Calculated properties

1. w-Al₀.₆₇Sc₀.₃₃N(0001) capacitor (Pt(111) electrodes, shorted, V = 0), 8 cation planes thick, ordered alloy with zigzag chains of the rarer cation, fcc Pt strained to fit the film, single domain, with In in place of all the outermost cations at its top interface, polarized toward the top interface, at the interface that the polarization points toward: r²SCAN+rVV10 (remark: not checked against measurements) surface density of contacts between the film's In and the electrode's Pt 25.3 per nm², d_min(In_film–Pt_electrode) 2.70 Å, mean interfacial bond length between film In and electrode Pt 2.84 Å
2. amorphous 3:2:1 indium-gallium-zinc oxide, O atom (bonded to 1 In and 2 Ga; 2.95 Å from the defect) at interstitial H (charge +1; as a hydroxyl; nearest metals Zn at 2.3 Å, Ga at 2.4 Å, In at 2.6 Å, Ga at 3.0 Å and In at 3.0 Å): r2SCAN (remark: not checked against measurements; a learned potential made the glass; without the cell's charged background, about 0.2 eV higher per unit of positive charge; with the core hole its sign may differ) initial-state O 1s core-level shift (CLS) from the mean O binding energy in the defect-free film -0.28 eV, initial-state O 1s core-level binding energy shift relative to the same atom in the defect-free structure 0.00 eV
3. Al7BN8 (Cm), Ni on Al's site, an ordered alloy, on the 4b site with 4 N neighbours at a mean 1.90 Å: HSE06 (remark: less sure for a partly filled d or f shell; a charge may not be stable; the host's gap may be too narrow; this method missed its lab check) (3+/2+) charge transition level above the VBM 0.26 eV, (3+/2+) charge transition level below the CBM 4.79 eV
4. monoclinic HfO2 (P21/c), Ba on Hf's site next to interstitial H, charge -3, on the O site with 3 Hf at 2.04 to 2.14 Å: r2SCAN (remark: such values missed their lab check, which had only other elements; the frozen core may make Hf's shifts 10 to 20% too large) initial-state ΔBE(Hf 4f) vs. defect-free crystal (single atom at r = 2.1 Å from defect center) -0.90 eV, initial-state ΔBE(Hf 4f) vs. defect-free crystal (single atom at r = 2.4 Å from defect center) -0.68 eV, initial-state ΔBE(Hf 4f) vs. defect-free crystal (single atom at r = 3.4 Å from defect center) -0.39 eV, initial-state ΔBE(Hf 4f) vs. defect-free crystal (single atom at r = 3.6 Å from defect center) -0.50 eV